compound  case  theory  remark  electric quadrupole coupling constant C_Q of the O-17 nucleus [MHz]  EFG asymmetry parameter η
amorphous InGaZnO4 of low density (5.53 g/cm³)  O atom (bonded to 1 Ga and 3 Zn; 3.79 Å from the defect) at an O vacancy (charge +2; the missing O was bonded to 1 In, 1 Ga and 1 Zn; nearest metals Zn at 2.4 Å, In at 2.5 Å, Ga at 2.7 Å, Zn at 3.0 Å and In at 3.2 Å)  r2SCAN  such values missed their lab check; a learned potential made the glass  2.01  0.12